First-principles data

Within MS-PBEl, a (110) film of LiCl (about 12 Å thick) is found to have an electron affinity of 1.58 eV.
Within r2SCAN meta-GGA, Si substituting for B (site 3 of 5) in AlB5N6 in P3m1 (5% Si) is found to have a calculated widest gap near the Fermi level of 1.240 eV and a calculated gap between filled and empty levels of 0.749 eV.
Within TM, the (100) facet of Rb₂SrSn₂Se₄ in C2/m (t_film = 7.9 Å) is found to have an ionization potential of 4.66 eV.
Within AM05, the (11-20) surface of CoNiCu3 in R3m (5.0 Å film) is found to have a density of states within about 0.2 eV of the Fermi level of 1.001 states/eV per atom, a spin polarisation near the Fermi level of -55.38 % and a largest spin moment on one atom of 1.864 μB.
Neutral Ti on the Hf site in ordered Hf₀.₅Ti₀.₅Zn in P4/mmm (32-atom simulation cell, with respect to the elemental phases) was studied in rVV10 (remark: doubtful: it includes the strain energy of another functional's geometry), where its formation energy equals -0.01 eV.
Ca₂AgAu₃Ge₂S₄Se₄ in P2 was studied in r2SCAN meta-GGA, where its formation energy equals -0.73 eV/atom.
Within DFT (PBEsol), a (001)-oriented film of Pt₄NiCu₄ (~7 Å thick, indexed on the ordered crystal's axes) is found to have a density of states within about 0.2 eV of the Fermi level of 1.070 states/eV per atom.
The (100) facet of Sc₄SiTe₃ in I4/mmm (t_film = 8.5 Å) was studied in GAM, where its work function equals 3.40 eV.
Within HSE06+D3(BJ), a two-dimensional crystal of HfZrNbS₆ in P312 (4 ML) is found to have a calculated band gap of 0.00 eV.
Within r2SCAN meta-GGA, Ag₂TlAsS₄ in I222 is found to have a lattice constant a of 6.710 Å, a lattice constant b of 6.934 Å, a lattice constant c of 8.213 Å, a density of 5.417 g/cm³, a mean distance to the nearest neighbour of 2.396 Å and a shortest distance between two atoms of 2.186 Å.
The (001) surface of La4GeSb in P21/m (8.6 Å film) was studied in HSE06 hybrid DFT, where its work function equals 3.51 eV.
Within r²SCAN+rVV10, a sheet of InNbO3 in R-3 (1 layer) is found to have a cleavage energy of 0.28 J/m2.